Simulation summary

zinc blende indium phosphide, P vacancy defect (v_P), charge +2, spin 1/2, about C3v symmetry, nucleus: P with 4 In at 2.51 to 2.59 Å, 2.51 Å from the atom with the most spin, mean of 6 alike; HSE06 (remark: this charge is never the stable one; the isotropic part lacks core polarization); isotropic ³¹P hyperfine coupling constant: 7.64 MHz; ³¹P anisotropic hyperfine coupling constant b (A∥ = a + 2b): 4.74 MHz
zinc blende gallium phosphide (No. 216), interstitial H atom (Hᵢ), charge 0, spin 1/2, about C3v symmetry, nucleus: P with 1 H at 1.50 Å and 4 Ga at 2.38 to 2.63 Å, 2.63 Å from the atom with the most spin; HSE06 (remark: this charge is never the stable one; the isotropic part lacks core polarization); isotropic ³¹P hyperfine coupling constant: 136 MHz; ³¹P anisotropic hyperfine coupling constant b (A∥ = a + 2b): -16.1 MHz
zinc blende Si₀.₅Ge₀.₅, P on the Si site adjacent to a Si vacancy defect (P_Si–v_Si), an ordered alloy, charge 0, spin 1/2, about C1 symmetry, nucleus: P with 4 Ge at 2.38 to 2.44 Å, part of the defect, 4.58 Å from the atom with the most spin; DD-PBE0 on HSE06 geometries (remark: the ground state is unsure; the isotropic part lacks core polarization); isotropic ³¹P hyperfine coupling constant: 7.90 MHz; ³¹P anisotropic hyperfine coupling constant b (A∥ = a + 2b): 1.08 MHz
4H-SiC (P63mc), P on Si's site next to interstitial N, 4H polytype, charge +1, spin 1/2, on the quasi-cubic site of Si, about C1 symmetry, nucleus: P with 4 C at 1.73 to 1.82 Å, part of the defect, 1.73 Å from the atom with the most spin; PBEsol on HSE06 geometries (remark: the isotropic part lacks core polarization; in a test radical the isotropic part was over 25% off the all-electron value); isotropic ³¹P hyperfine coupling constant: -55.8 MHz; ³¹P anisotropic hyperfine coupling constant b (A∥ = a + 2b): -2.62 MHz
β-Si3N4 (P63/m), B on Si's site next to P on Si's site, charge -1, spin 1/2, about C1 symmetry, nucleus: P with 4 N at 1.67 to 1.79 Å, part of the defect and with the most spin; PBEsol on HSE06 geometries (remark: this charge is never the stable one; the isotropic part lacks core polarization; in a test radical the isotropic part was over 25% off the all-electron value); isotropic ³¹P hyperfine coupling constant: 733 MHz; ³¹P anisotropic hyperfine coupling constant b (A∥ = a + 2b): 102 MHz
alpha-quartz silica (No. 154), P on the Si site adjacent to P on the Si site (P_Si–P_Si), charge +1, spin 1/2, about C1 symmetry, nucleus: P with 4 O at 1.50 to 1.55 Å, part of the defect, 3.19 Å from the atom with the most spin; r2SCAN on HSE06 geometries (remark: this charge is never the stable one; the isotropic part lacks core polarization); isotropic ³¹P hyperfine coupling constant: 36.8 MHz; ³¹P anisotropic hyperfine coupling constant b (A∥ = a + 2b): 8.12 MHz
hexagonal gallium nitride, P on the N site adjacent to an interstitial H atom (P_N–Hᵢ), charge 0, spin 1/2, about Cs symmetry, nucleus: P with 1 H at 1.69 Å and 4 Ga at 2.22 to 2.27 Å, part of the defect, 1.69 Å from the atom with the most spin; r2SCAN on HSE06 geometries (remark: this charge is never the stable one; the isotropic part lacks core polarization); isotropic ³¹P hyperfine coupling constant: 315 MHz; ³¹P anisotropic hyperfine coupling constant b (A∥ = a + 2b): 27.2 MHz